amorphous SiO2 with 4.1 OH per nm², reaction O-H* + Hf(NEtMe)4 → O-Hf(NEtMe)3* + HNEtMe (Hf(NEtMe)4 = tetrakis(ethylmethylamido)hafnium) at a full inhibitor layer of bis(dimethylamino)dimethylsilane (bound by SiMe2(NMe2)2 + H* → SiC4H12N* + C2H7N; 2.1 per nm²), less one molecule per cell,, 1.45 nm² cell | ωB97M-V//r²SCAN+rVV10 (remark: not checked against measurements; one patch of a glass that a learned potential made; the reference layer relaxed to a lower form; the slab has a lower form) | transition-state energy (relative to the separated reactants): -0.74 eV | activation barrier (from the adsorbed state): 0.26 eV | reaction energy (from the separated reactants to the adsorbed products): -2.29 eV | reaction energy (from the separated reactants to the separated products): -1.57 eV
gaseous MnI2 | PBE0-D3(BJ) | dipole moment: 0.01 D | HOMO energy: -7.57 eV | calculated HOMO-LUMO gap: 4.65 eV | zero-point energy: 3.5 kJ/mol | standard entropy at 298 K: 326 J/(mol K) | harmonic wavenumber of the strongest infrared band: 338 cm-1
low-density a-InGaZnO₄ (ρ = 4.75 g/cm³), Ga atom (bonded to 4 O; 3.94 Å from the defect) at an O vacancy holding two H (charge 0; as two H on metals; the missing O was bonded to 1 Ga and 2 Zn; nearest metals Ga at 1.8 Å, Zn at 2.0 Å, Zn at 2.8 Å, In at 2.9 Å and Ga at 3.7 Å) | r2SCAN (remark: not checked against measurements; a learned potential made the glass; with the core hole its sign may differ) | initial-state Ga 1s binding-energy shift (relative to its element's mean in the defect-free film): -0.02 eV | initial-state Ga 1s binding-energy shift (relative to the same atom without the defect): -0.24 eV
amorphous In-Ga-Zn-O (In:Ga:Zn = 4:2:3), O atom (of a hydroxyl; neighbours Zn at 2.02 Å (which has 5 O), Zn at 2.03 Å (4 O), In at 2.45 Å (6 O); H at 0.973 Å; 0.97 Å from the defect) at interstitial H (charge +1; as a hydroxyl; nearest metals Zn at 2.4 Å, In at 2.5 Å, Zn at 2.5 Å, In at 2.6 Å and In at 2.6 Å) | LAK with a full core hole on r²SCAN geometries (remark: such values missed their lab check; a learned potential made the glass) | shift of the onset of the O K-edge absorption (relative to the same atom without the defect): 1.93 eV | shift of the centroid of the O K-edge absorption (relative to the same atom without the defect): 1.15 eV
dissociative attachment of a free electron to LaCl₃(C₂H₄) (gas phase, products LaCl₂(C₂H₄)⁻ and Cl) | CCSD(T)//ωB97X-D3(BJ) (remark: not checked against measurements) | thermochemical threshold energy at 0 K: 3.04 eV
clean Ru(0001) surface, bis(ethylcyclopentadienyl)ruthenium adsorbed, lateral cell area: 1.01 nm² | r²SCAN+rVV10 (remark: crowded by its periodic images; the adsorbed molecule has a nearly broken bond) | change in the cell's dipole moment on adsorption (positive if its positive end points outward): 0.98 e Å | change in work function on adsorption: -1.78 eV | zero-point correction to the adsorption energy: -0.21 eV | harmonic entropy of adsorption (250 °C, 1 bar): -201 J/(mol K)
Mo/Si-terminated tetragonal MoSi₂(110) with one Si atom 4.5 Å below the surface replaced by Cl | rev-vdW-DF2 (remark: this method missed its lab check on pure metals) | substitution energy (Cl taken from gaseous HCl minus ½ H2, Si returned to solid Si): 3.70 eV
AlNi in Pm-3m, free-standing (110) slab, 0.2 nm thick,, thickness 1 ML, temperature 300 K, current direction [1-10] | RPBE on rescaled r²SCAN geometries (remark: not checked against measurements) | ballistic conductance per width: 4.25 G₀/nm | ballistic conductance per cross-sectional area: 1.60 ×10¹⁵ S/m² | ratio to the bulk's ballistic conductance per area: 1.60 | ratio to the bulk's conductivity (at the same constant relaxation time): 1.93
Si(001) with an overlayer of SiO₂ (model 2), O atom (bonded to 2 Si at 1.64 to 1.65 Å with an angle of 163°; 3.8 Å from the defect's centre; 2.4 Å into the amorphous SiO2 from the interface) at interstitial H (charge +1; 5.4 Å into the amorphous SiO2 from the interface) in a stack | PBEsol ΔSCF on HSE06 geometries (remark: atoms' shifts narrowly missed their lab check; one small model of the interface) | core-level O 1s binding-energy shift (relative to the mean line inside the amorphous SiO2 without the defect): 0.70 eV | initial-state part of the O 1s shift (relative to the mean line inside the amorphous SiO2 without the defect): 1.05 eV | final-state (screening) part of the O 1s shift (relative to the mean line inside the amorphous SiO2 without the defect): -0.35 eV
NH₂/H-terminated Si(100)-(2×1) (one of each per dimer, all NH₂ on the same side of the dimer row), O atom (bonded to 2 Si of the surface) of reacted MoO2Cl2 (split into Cl2MoO (on N) and O (on Si)), surface coverage 0.85 nm⁻² | PBEsol ΔSCF on r²SCAN+rVV10 geometries (remark: its lab check passed, but had no case like this; other products may be lower) | core-level O 1s binding energy (from the vacuum level of the adsorbate-free surface, calibrated to one measured line): 535.60 eV
bond cleavage in gaseous AsO₂F⁻ yielding AsO₂⁻ and a neutral F atom | ωB97M-V//ωB97X-D3(BJ) (remark: not checked against measurements) | dissociation energy at 0 K: 3.25 eV
CoSi in P213, jump of one host Co atom into a neighboring Co vacancy, 2.7 Å jump with fractional vector 0.21, -0.29, 0.5 | LAK + a wind-force scattering model (remark: the same calculation in r2SCAN missed its lab check; the scattering model may not suit this case; may be far off, as the crystal has few carriers; its sign is often wrong in transition metals) | electron-wind coefficient K, the wind's effective charge times the resistivity (negative if pushed along the electron flow) (current along the jump): -665 μΩ cm
Mo(110), with half a layer of O in threefold hollows (2×1), surface Mo atom (bonded to O, H and 10 Mo; 1.2 Å below the adsorbate-free surface's top heavy atom; one of 5 alike) beside reacted trisilylamine (split into H6NSi3 (on Mo and O) and 3 × H (on Mo)), coverage 0.89 per nm² | RPBE ΔSCF on r²SCAN+rVV10 geometries (remark: its lab check passed, but had no case like this; other products may be lower) | core-level Mo 3d5/2 binding energy (from the Fermi level, calibrated to one measured line): 227.97 eV | core-level Mo 3d5/2 binding-energy shift (relative to the substrate's own line): 0.08 eV
SiH₂ adsorbed at the fluorinated (-111) face of monoclinic HfO₂, 18.3 F per square nanometre, coverage 0.76 × 10¹⁴ cm⁻², molecular state | r²SCAN+rVV10 (remark: not checked against measurements; the surface is metastable, as it has a lower form; a bond of the surface opens) | adsorption energy (negative if bound): -1.31 eV
H atom loss from gaseous SiHBr₂I to form SiBr₂I | CCSD(T)//ωB97X-D3(BJ) (remark: not checked against measurements) | bond dissociation energy at 0 K: 3.69 eV
amorphous Ga-Zn oxide (Ga:Zn = 1:1), O atom (bonded to 1 Ga and 3 Zn; 3.00 Å from the defect) at interstitial H (charge +1; as a hydroxyl; nearest metals Zn at 2.3 Å, Zn at 2.4 Å, Zn at 2.5 Å, Zn at 2.8 Å and Zn at 3.2 Å) | r2SCAN (remark: not checked against measurements; a learned potential made the glass; without the cell's charged background, about 0.2 eV higher per unit of positive charge; with the core hole its sign may differ) | initial-state O 1s binding-energy shift (relative to its element's mean in the defect-free film): 0.99 eV | initial-state O 1s binding-energy shift (relative to the same atom without the defect): 0.18 eV
amorphous Ga-Zn oxide (Ga:Zn = 2:1), Zn atom (neighbours O at 1.94, 1.95 and 2.00 Å; nearest metal Ga at 2.94 Å; 2.58 Å from the defect) at an O vacancy (charge +1; the missing O was bonded to 2 Ga and 2 Zn; nearest metals Ga at 2.2 Å, Ga at 2.3 Å, Zn at 2.4 Å, Zn at 2.6 Å and Ga at 3.5 Å) | HSE06 on r²SCAN geometries (remark: not checked against measurements; a learned potential made the glass; the isotropic part lacks core polarization; this form is never the stable one in HSE06) | isotropic ⁶⁷Zn hyperfine coupling: 81.6 MHz | principal ⁶⁷Zn hyperfine value (smallest in size): 74.8 MHz | principal ⁶⁷Zn hyperfine value (middle in size): 76.8 MHz | principal ⁶⁷Zn hyperfine value (largest in size): 93.2 MHz
baddeleyite (ZrO₂), Zn_Zr, lowest-energy structure taken separately for each charge | DD-r²SCAN (remark: not checked against measurements) | relaxation volume (charge -2, Fermi level at the valence band top): 3.0 Å³ | relaxation volume (charge -2, Fermi level at the conduction band bottom): 2.4 Å³ | slope of the formation energy with tensile biaxial strain in the (001) plane (charge -2, Fermi level at the valence band top): -54 meV/% | slope of the formation energy with tensile strain under uniaxial stress along [100] (charge -2, Fermi level at the valence band top): -87 meV/%
the fcc Rh(111) / C11b WSi2(110) junction, listed from the bottom up, matched at 3:1 surface cells, strained by up to 1.7%, close-packed rows parallel | PBEsol + Landauer transport (remark: the same calculation in r2SCAN missed its lab check on sharp joins of pure metals; an idealized interface; sensitive to the cell, as the crystal has few channels) | specific resistance: 9.95 fΩ m² | mean electron reflection probability (incident from the lower Rh): 96.8 % | mean electron reflection probability (incident from the upper WSi2): 48.6 % | Landauer conductance per area: 0.07307 ×10¹⁵ S/m²
the reaction cyclo[C(CF3)CHC(CF3)OSiHO]* → cyclo[C(CF3)CHC(CF3)OSiO]* + H* on Ir(211) | rev-vdW-DF2 (remark: not checked against measurements) | reaction energy (each species adsorbed separately): -0.71 eV
HF attack on a GeH₂(SiH₃)-SiH₃ cluster representing SiGe with Ge–Si bond rupture in aqueous medium, 1 M etchant, +3 explicit H2O, direct reaction, no adduct formed | ωB97M-V/SMD//B3LYP-D4 (remark: this method missed its lab check) | electronic energy of the reactant complex relative to the separated reactants: -17.5 kJ/mol | electronic energy of the transition state relative to the separated reactants (Ge-F forms, Ge-O forms, Ge-Si breaks and H transfer): 142.9 kJ/mol | electronic energy of the product complex relative to the separated reactants: -23.3 kJ/mol
an adatom of Sn on free-standing monolayer 2H-MoTe2 | dielectric-dependent range-separated hybrid r²SCAN (remark: the defect holds the carrier little better than the perfect sheet does; a charge is only barely stable; such values missed their lab check) | transition level above valence band (0/-1): 1.83 eV | transition level below conduction band (0/-1): 0.08 eV | transition level relative to the vacuum level (0/-1): -3.57 eV
gaseous Ga(allyl)2, name: bis(allyl)gallium | ωB97X-D3(BJ) | Hirshfeld charge on the Ga atom: 0.31 e | Hirshfeld charge on each allyl ligand: -0.15 e | Hirshfeld spin population on the Ga atom: 0.67 | Hirshfeld spin population on each allyl ligand: 0.17
hexagonal La₂O₃ in P-3m1, Sbᵢ, in the lowest-energy configuration along its migration path | PBEsol (remark: not checked against measurements) | relaxation volume (charge -1, Fermi level at the valence band top): 44.1 Å³ | relaxation volume (charge -1, Fermi level at the conduction band bottom): 43.8 Å³